ZrSBr (space group Pmmn) by r²SCAN, with a whole hole -> cross-section at the first peak of the S K edge with a whole hole 0.129 Mb, first peak of the S K edge with a whole hole 2473.0 eV, first inflection of the S K edge with a whole hole 2470.2 eV, tallest peak of the S K edge with a whole hole 2478.4 eV